{"formula": "orthorhombic La2Cu2O5", "sg": "Pbam", "case": "substitutional niobium on the lanthanum site, 1 of 8 replaced", "xc": "r2SCAN", "remark": "doubtful: a label or description may not fit the structure that was computed", "average distance from the dopant site to its 10 nearest neighbors [angstrom]": 2.474}
{"formula": "TlSe-type In0.5Ga0.5Te", "sg": "I4/mcm", "case": "substitutional rhodium on the indium site, 1 of 8 replaced", "xc": "r2SCAN", "remark": "doubtful: the cell's symmetry or starting geometry may have kept it from a lower structure", "average distance from the dopant site to its 10 nearest neighbors [angstrom]": 3.393}